DFT results

formula  space group  system  theory  remark  result
Hf4S4Se6Sn  P3m1  +3% uniaxial strain along [1-100]  r²SCAN+rVV10  -  theoretical band-gap energy 0.61 eV
C6H6N4O2  P-1  at 6 GPa  r²SCAN+D3(BJ)-ATM  doubtful: the cell isn't fully relaxed  theoretical band-gap energy 2.47 eV
O2SeY4  R-3m  -  MACE-MPA-0 (machine-learned potential)  -  bulk modulus 87 GPa
BiCa2O6Sn  R3  -  DFT-PBEsol  -  electronic density of states near the Fermi level (within about 0.2 eV) 0.282 states/eV per atom
GaIn2P3  P-4m2  -  DFT-HSE06  -  theoretical min. direct gap 1.587 eV
IrO6Ta2  P-3m1  on the lattice of Ru2IrO6  DFT-PBEsol  -  electronic density of states near the Fermi level (within about 0.2 eV) 0.581 states/eV per atom
NbMoCu3Al3  Pmm2  +2.4% uniaxial strain along [001]  HSE12  -  theoretical band-gap energy 0.00 eV
MgPdRh6  C2/m  -  PET-OMat-S (machine-learned potential)  -  formation energy from the elements -0.08 eV/atom